## chalcopyrite copper gallium telluride (space group I-42d, no. 122), holes
HSE06+SOC results
thermoelectric power (TEP) at 600 K with doping of 1e+18 per cubic centimetre: 524 μV K⁻¹
thermoelectric power (TEP) at 600 K with doping of 1e+19 per cubic centimetre: 328 μV K⁻¹
thermoelectric power (TEP) at 600 K with doping of 1e+20 per cubic centimetre: 154 μV K⁻¹
thermoelectric power (TEP) at 600 K with doping of 1e+21 per cubic centimetre: 56 μV K⁻¹

## ZnInF3 (space group Cmcm, no. 63), holes
HSE06+SOC results
thermoelectric power (TEP) at 600 K with doping of 1e+18 per cubic centimetre: 523 μV K⁻¹
thermoelectric power (TEP) at 600 K with doping of 1e+19 per cubic centimetre: 471 μV K⁻¹
thermoelectric power (TEP) at 600 K with doping of 1e+20 per cubic centimetre: 274 μV K⁻¹
thermoelectric power (TEP) at 600 K with doping of 1e+21 per cubic centimetre: 65 μV K⁻¹

## zirconium germanate (ZrGeO4) (space group I41/amd, no. 141), n-type carriers
HSE06+SOC results
thermoelectric power (TEP) at 600 K with doping of 1e+18 per cubic centimetre: -560 μV K⁻¹
thermoelectric power (TEP) at 600 K with doping of 1e+19 per cubic centimetre: -365 μV K⁻¹
thermoelectric power (TEP) at 600 K with doping of 1e+20 per cubic centimetre: -191 μV K⁻¹
thermoelectric power (TEP) at 600 K with doping of 1e+21 per cubic centimetre: -116 μV K⁻¹

## CaBi2B4O10 (space group P-1, no. 2), holes
r2SCAN+SOC results
thermoelectric power (TEP) at 600 K with doping of 1e+18 per cubic centimetre: 736 μV K⁻¹
thermoelectric power (TEP) at 600 K with doping of 1e+19 per cubic centimetre: 538 μV K⁻¹
thermoelectric power (TEP) at 600 K with doping of 1e+20 per cubic centimetre: 338 μV K⁻¹
thermoelectric power (TEP) at 600 K with doping of 1e+21 per cubic centimetre: 130 μV K⁻¹

## Na3AlAs2 (space group Ibam), holes
HSE06+SOC results
thermoelectric power (TEP) at 600 K with doping of 1e+18 per cubic centimetre: 730 μV K⁻¹
thermoelectric power (TEP) at 600 K with doping of 1e+19 per cubic centimetre: 531 μV K⁻¹
thermoelectric power (TEP) at 600 K with doping of 1e+20 per cubic centimetre: 334 μV K⁻¹
thermoelectric power (TEP) at 600 K with doping of 1e+21 per cubic centimetre: 145 μV K⁻¹

## strontium magnesium pyrophosphate (SrMgP2O7) (space group P21/c, no. 14), n-type carriers
r2SCAN+SOC results
thermoelectric power (TEP) at 600 K with doping of 1e+18 per cubic centimetre: -492 μV K⁻¹
thermoelectric power (TEP) at 600 K with doping of 1e+19 per cubic centimetre: -296 μV K⁻¹
thermoelectric power (TEP) at 600 K with doping of 1e+20 per cubic centimetre: -122 μV K⁻¹

## BaMg5Sb4 (space group P-3m1, no. 164), n-type carriers
r2SCAN+SOC results
remark: The undoped crystal's own electrons and holes change the coefficient by 10 μV/K or more up to 10¹⁸ per cm³ at 600 K and up to 10¹⁹ at 900 K, and the second set's often at heavier doping and lower temperature too. Those values hang on the gap, and on giving electrons and holes the same relaxation time. r2SCAN usually makes a gap too narrow. HSE06 gives these bands a gap of 0.65 eV
thermoelectric power (TEP) at 600 K with doping of 1e+18 per cubic centimetre: -558 μV K⁻¹
thermoelectric power (TEP) at 600 K with doping of 1e+19 per cubic centimetre: -377 μV K⁻¹
thermoelectric power (TEP) at 600 K with doping of 1e+20 per cubic centimetre: -189 μV K⁻¹
thermoelectric power (TEP) at 600 K with doping of 1e+21 per cubic centimetre: -57 μV K⁻¹

## P2S7 (space group P21/c), holes
r2SCAN+SOC results
thermoelectric power (TEP) at 600 K with doping of 1e+18 per cubic centimetre: 682 μV K⁻¹
thermoelectric power (TEP) at 600 K with doping of 1e+19 per cubic centimetre: 484 μV K⁻¹
thermoelectric power (TEP) at 600 K with doping of 1e+20 per cubic centimetre: 286 μV K⁻¹
thermoelectric power (TEP) at 600 K with doping of 1e+21 per cubic centimetre: 103 μV K⁻¹

## SrAg2Si2 (space group I4/mmm, no. 139), holes
r2SCAN+SOC results
remark: The undoped crystal's own electrons and holes change the coefficient by 10 μV/K or more up to 10²⁰ per cm³ at 300 K, up to 10²¹ at 600 K and up to 10²¹ at 900 K, and the second set's often at heavier doping and lower temperature too. Those values hang on the overlap, and on giving electrons and holes the same relaxation time. r2SCAN can close a real gap
thermoelectric power (TEP) at 600 K with doping of 1e+18 per cubic centimetre: 0 μV K⁻¹
thermoelectric power (TEP) at 600 K with doping of 1e+19 per cubic centimetre: 0 μV K⁻¹
thermoelectric power (TEP) at 600 K with doping of 1e+20 per cubic centimetre: 0 μV K⁻¹
thermoelectric power (TEP) at 600 K with doping of 1e+21 per cubic centimetre: 0 μV K⁻¹

## HoOF (space group R-3m), electrons
HSE06 hybrid DFT results
thermoelectric power (TEP) at 600 K with doping of 1e+18 per cubic centimetre: -720 μV K⁻¹
thermoelectric power (TEP) at 600 K with doping of 1e+19 per cubic centimetre: -522 μV K⁻¹
thermoelectric power (TEP) at 600 K with doping of 1e+20 per cubic centimetre: -323 μV K⁻¹
thermoelectric power (TEP) at 600 K with doping of 1e+21 per cubic centimetre: -129 μV K⁻¹

## BiRuTe (space group P21/c), holes
r2SCAN+SOC results
remark: The undoped crystal's own electrons and holes change the coefficient by 10 μV/K or more up to 10¹⁹ per cm³ at 600 K and up to 10²⁰ at 900 K, and the second set's often at heavier doping and lower temperature too. Those values, of which some even have their sign reversed, hang on the gap, and on giving electrons and holes the same relaxation time. r2SCAN usually makes a gap too narrow. HSE06 gives these bands a gap of 0.76 eV
thermoelectric power (TEP) at 600 K with doping of 1e+18 per cubic centimetre: 70 μV K⁻¹
thermoelectric power (TEP) at 600 K with doping of 1e+19 per cubic centimetre: 383 μV K⁻¹
thermoelectric power (TEP) at 600 K with doping of 1e+20 per cubic centimetre: 247 μV K⁻¹
thermoelectric power (TEP) at 600 K with doping of 1e+21 per cubic centimetre: 111 μV K⁻¹

## magnesium metasilicate post-perovskite, n-type carriers
HSE06+SOC results
thermoelectric power (TEP) at 600 K with doping of 1e+18 per cubic centimetre: -463 μV K⁻¹
thermoelectric power (TEP) at 600 K with doping of 1e+19 per cubic centimetre: -269 μV K⁻¹
thermoelectric power (TEP) at 600 K with doping of 1e+20 per cubic centimetre: -103 μV K⁻¹

## BiAs2S4 (space group P1, no. 1), holes
HSE06+SOC results
thermoelectric power (TEP) at 600 K with doping of 1e+18 per cubic centimetre: 650 μV K⁻¹
thermoelectric power (TEP) at 600 K with doping of 1e+19 per cubic centimetre: 453 μV K⁻¹
thermoelectric power (TEP) at 600 K with doping of 1e+20 per cubic centimetre: 262 μV K⁻¹
thermoelectric power (TEP) at 600 K with doping of 1e+21 per cubic centimetre: 95 μV K⁻¹

## ordered Mg0.8Hg0.2S (space group R3m, no. 160), holes
r2SCAN+SOC results
thermoelectric power (TEP) at 600 K with doping of 1e+18 per cubic centimetre: 626 μV K⁻¹
thermoelectric power (TEP) at 600 K with doping of 1e+19 per cubic centimetre: 427 μV K⁻¹
thermoelectric power (TEP) at 600 K with doping of 1e+20 per cubic centimetre: 229 μV K⁻¹
thermoelectric power (TEP) at 600 K with doping of 1e+21 per cubic centimetre: 50 μV K⁻¹

## ordered In0.5Ga0.5Sb (space group I-42d, no. 122), n-type carriers
r2SCAN+SOC results
remark: The undoped crystal's own electrons and holes change the coefficient by 10 μV/K or more up to 10¹⁸ per cm³ at 600 K and up to 10¹⁹ at 900 K, and the second set's often at heavier doping and lower temperature too. Those values hang on the gap, and on giving electrons and holes the same relaxation time. r2SCAN usually makes a gap too narrow. HSE06 gives these bands a gap of 0.39 eV
thermoelectric power (TEP) at 600 K with doping of 1e+18 per cubic centimetre: -117 μV K⁻¹
thermoelectric power (TEP) at 600 K with doping of 1e+19 per cubic centimetre: -145 μV K⁻¹

## Ba2TiSe2S2 (space group I4/mmm), holes
HSE06+SOC results
thermoelectric power (TEP) at 600 K with doping of 1e+18 per cubic centimetre: -47 μV K⁻¹
thermoelectric power (TEP) at 600 K with doping of 1e+19 per cubic centimetre: 323 μV K⁻¹
thermoelectric power (TEP) at 600 K with doping of 1e+20 per cubic centimetre: 198 μV K⁻¹
thermoelectric power (TEP) at 600 K with doping of 1e+21 per cubic centimetre: 112 μV K⁻¹